Calculated properties

SrInNbO5 (space group C2/c) by r2SCAN meta-GGA -> mean atoms-in-molecules (AIM) basin volume for Sr 17.8 Å³, mean atoms-in-molecules (AIM) basin volume for In 14.8 Å³, mean atoms-in-molecules (AIM) basin volume for Nb 8.9 Å³, mean atoms-in-molecules (AIM) basin volume for O 15.6 Å³
Ta4AuGaC2 (space group P-6m2) by r2SCAN meta-GGA -> mean atoms-in-molecules (AIM) basin volume for Ta 13.3 Å³, mean atoms-in-molecules (AIM) basin volume for Au 21.9 Å³, mean atoms-in-molecules (AIM) basin volume for Ga 18.7 Å³, mean atoms-in-molecules (AIM) basin volume for C 11.0 Å³
Y3Ni5Al19 (space group Cmcm) by r2SCAN meta-GGA -> mean atoms-in-molecules (AIM) basin volume for Y 15.7 Å³, mean atoms-in-molecules (AIM) basin volume for Ni 28.4 Å³, mean atoms-in-molecules (AIM) basin volume for Al 12.8 Å³
Cs3ScPu2Te6 (space group C2/m) by r2SCAN+rVV10 -> mean atoms-in-molecules (AIM) basin volume for Cs 40.1 Å³, mean atoms-in-molecules (AIM) basin volume for Sc 12.4 Å³, mean atoms-in-molecules (AIM) basin volume for Pu 23.7 Å³, mean atoms-in-molecules (AIM) basin volume for Te 48.1 Å³
Li3BaSr2BiSb2 (space group Amm2) by r2SCAN+rVV10 -> mean atoms-in-molecules (AIM) basin volume for Li 4.6 Å³, mean atoms-in-molecules (AIM) basin volume for Ba 29.6 Å³, mean atoms-in-molecules (AIM) basin volume for Sr 21.7 Å³, mean atoms-in-molecules (AIM) basin volume for Bi 68.1 Å³, mean atoms-in-molecules (AIM) basin volume for Sb 56.8 Å³
Mg4PdAg5 (space group C2/m) by r2SCAN meta-GGA -> mean atoms-in-molecules (AIM) basin volume for Mg 6.1 Å³, mean atoms-in-molecules (AIM) basin volume for Pd 26.5 Å³, mean atoms-in-molecules (AIM) basin volume for Ag 24.6 Å³
C9H10O4 (space group P2_1) by r2SCAN+rVV10 -> mean atoms-in-molecules (AIM) basin volume for C 9.3 Å³, mean atoms-in-molecules (AIM) basin volume for H 5.5 Å³, mean atoms-in-molecules (AIM) basin volume for O 16.1 Å³
BiPaTe4 (space group P2/m) by r2SCAN+rVV10 -> mean atoms-in-molecules (AIM) basin volume for Bi 26.5 Å³, mean atoms-in-molecules (AIM) basin volume for Pa 22.3 Å³, mean atoms-in-molecules (AIM) basin volume for Te 44.2 Å³
Pd5PtIn2 (space group Pbam) by r2SCAN meta-GGA -> mean atoms-in-molecules (AIM) basin volume for Pd 16.2 Å³, mean atoms-in-molecules (AIM) basin volume for Pt 18.6 Å³, mean atoms-in-molecules (AIM) basin volume for In 14.2 Å³
MnSAt (space group Pmmn) by r2SCAN+rVV10 -> mean atoms-in-molecules (AIM) basin volume for Mn 10.9 Å³, mean atoms-in-molecules (AIM) basin volume for S 24.5 Å³, mean atoms-in-molecules (AIM) basin volume for At 45.5 Å³
Zn7Ga (space group I4/mmm) by r2SCAN meta-GGA -> mean atoms-in-molecules (AIM) basin volume for Zn 14.4 Å³, mean atoms-in-molecules (AIM) basin volume for Ga 16.6 Å³
Ba2Mg4Zn3In (space group P-4m2) by r2SCAN meta-GGA -> mean atoms-in-molecules (AIM) basin volume for Ba 30.5 Å³, mean atoms-in-molecules (AIM) basin volume for Mg 11.2 Å³, mean atoms-in-molecules (AIM) basin volume for Zn 41.0 Å³, mean atoms-in-molecules (AIM) basin volume for In 43.4 Å³
Sr3Pd4As4 (space group Pmmm) by r2SCAN meta-GGA -> mean atoms-in-molecules (AIM) basin volume for Sr 18.4 Å³, mean atoms-in-molecules (AIM) basin volume for Pd 22.2 Å³, mean atoms-in-molecules (AIM) basin volume for As 23.6 Å³
ordered BaAu3In0.5Ga0.5 (space group C2/m) by r2SCAN meta-GGA -> mean atoms-in-molecules (AIM) basin volume for Ba 28.6 Å³, mean atoms-in-molecules (AIM) basin volume for Au 27.9 Å³, mean atoms-in-molecules (AIM) basin volume for In 20.8 Å³, mean atoms-in-molecules (AIM) basin volume for Ga 14.5 Å³
Sc6PtZn3 (space group P2_1/m) by r2SCAN meta-GGA -> mean atoms-in-molecules (AIM) basin volume for Sc 13.1 Å³, mean atoms-in-molecules (AIM) basin volume for Pt 33.3 Å³, mean atoms-in-molecules (AIM) basin volume for Zn 27.4 Å³
Y2Rh5B4 (space group Fmmm) by r2SCAN meta-GGA -> mean atoms-in-molecules (AIM) basin volume for Y 14.6 Å³, mean atoms-in-molecules (AIM) basin volume for Rh 16.8 Å³, mean atoms-in-molecules (AIM) basin volume for B 8.8 Å³